## B1 SiC
PBE results
remark: doubtful: it includes the strain energy of another functional's geometry
total energy with respect to the R3m structure: 780.7 meV per atom